First-principles data

[PBEsol] tetragonal PbSb2Te4 (space group No. 119): ρ = 6.807 g/cm3, ⟨d_NN⟩ = 3.033 angstrom, unit-cell parameter a = 6.163 angstrom, lattice constant c = 12.34 angstrom, mean bond length between the Pb site and its 6 nearest neighbours = 3.112 angstrom
[PBEsol] trigonal C4Si3Ti (space group No. 156): ρ = 3.412 g/cm3, ⟨d_NN⟩ = 1.900 angstrom, unit-cell parameter a = 3.134 angstrom, lattice constant c = 10.30 angstrom, mean bond length between the Ti site and its 4 nearest neighbours = 1.991 angstrom
[PBE+D3(BJ)] K2AuF5 (space group Cmcm): ρ = 3.368 g/cm3, ⟨d_NN⟩ = 2.153 angstrom, unit-cell parameter a = 5.202 angstrom, cell length b = 12.25 angstrom, lattice constant c = 11.46 angstrom, mean bond length between the K site and its 3 nearest neighbours = 2.587 angstrom
[PBE] tetragonal AlAsGa2N4 (space group No. 111): ρ = 4.946 g/cm3, ⟨d_NN⟩ = 1.967 angstrom, unit-cell parameter a = 4.653 angstrom, lattice constant c = 4.612 angstrom, mean bond length between the As site and its 4 nearest neighbours = 2.138 angstrom
[PBEsol] orthorhombic O6Pb2SnTi (space group No. 25): ρ = 8.553 g/cm3, ⟨d_NN⟩ = 2.046 angstrom, unit-cell parameter a = 3.995 angstrom, cell length b = 7.927 angstrom, lattice constant c = 4.150 angstrom, mean bond length between the Sn site and its 6 nearest neighbours = 2.052 angstrom
[PBE] cubic perovskite Cl3CsPb: ρ = 3.953 g/cm3, ⟨d_NN⟩ = 3.099 angstrom, unit-cell parameter a = 5.724 angstrom, mean bond length between the Cl site and its 2 nearest neighbours = 2.862 angstrom [expt.: density 4.168 g/cm³ (cubic perovskite, 323 K, X-ray), a = 5.61 Å (cubic perovskite)]
[PBEsol] orthorhombic HfO6Sr2Zr (space group No. 25): ρ = 6.427 g/cm3, ⟨d_NN⟩ = 2.166 angstrom, unit-cell parameter a = 4.105 angstrom, cell length b = 8.215 angstrom, lattice constant c = 4.144 angstrom, mean bond length between the Hf site and its 5 nearest neighbours = 2.044 angstrom
[PBE] cubic AgSn2 (space group No. 225): ρ = 7.274 g/cm3, ⟨d_NN⟩ = 2.947 angstrom, unit-cell parameter a = 6.806 angstrom, mean bond length between the Ag site and its 8 nearest neighbours = 2.947 angstrom
[PBEsol] SnZn2O3 (space group I-4m2): ρ = 5.938 g/cm3, ⟨d_NN⟩ = 2.037 angstrom, unit-cell parameter a = 3.355 angstrom, lattice constant c = 14.78 angstrom, mean bond length between the Sn site and its 4 nearest neighbours = 2.299 angstrom
[PBEsol] hexagonal KS3SeTeY3 (space group No. 174): ρ = 2.867 g/cm3, ⟨d_NN⟩ = 2.651 angstrom, unit-cell parameter a = 9.750 angstrom, lattice constant c = 4.282 angstrom, mean bond length between the K site and its 3 nearest neighbours = 2.867 angstrom
[PBE] hcp Al (space group No. 194): ρ = 2.695 g/cm3, ⟨d_NN⟩ = 2.842 angstrom, unit-cell parameter a = 2.842 angstrom, lattice constant c = 4.752 angstrom, mean bond length between the Al site and its 12 nearest neighbours = 2.865 angstrom [expt.: Al (phase not stated): density 2.7 g/cm³ (293 K, cubic)]
[PBEsol] rock-salt CSi: ρ = 4.060 g/cm3, ⟨d_NN⟩ = 2.016 angstrom, unit-cell parameter a = 4.033 angstrom, shortest Si nearest-neighbor distance = 2.016 angstrom [expt.: CSi (trigonal): density 3217 kg/m³ (293 K)]
[PBE] cubic Ag3CuI4 (space group No. 215), +0.8% biaxial strain in the (110) plane: ρ = 5.407 g/cm3, ⟨d_NN⟩ = 2.736 angstrom, shortest bond length from Ag to its first coordination sphere = 2.871 angstrom, largest Ag–ligand distance in the first coordination shell = 2.874 angstrom, lattice strain Δd/d_0 of the (110) planes = -0.864 %
[PBEsol] monoclinic CGe2Sn3 (space group No. 8): ρ = 5.973 g/cm3, ⟨d_NN⟩ = 2.380 angstrom, unit-cell parameter a = 17.77 angstrom, cell length b = 4.030 angstrom, lattice constant c = 8.200 angstrom, conventional-cell β = 103.5 deg
[r²SCAN] orthorhombic Br5CsIPdRb (space group No. 44): ρ = 4.510 g/cm3, ⟨d_NN⟩ = 2.807 angstrom, unit-cell parameter a = 7.670 angstrom, cell length b = 7.762 angstrom, lattice constant c = 10.53 angstrom, average distance from the I site to its first coordination shell = 2.664 angstrom
[r²SCAN] monoclinic LiNaTe4Y2 (space group No. 8): ρ = 4.931 g/cm3, ⟨d_NN⟩ = 3.015 angstrom, unit-cell parameter a = 14.57 angstrom, cell length b = 4.404 angstrom, lattice constant c = 7.684 angstrom, conventional-cell β = 101.1 deg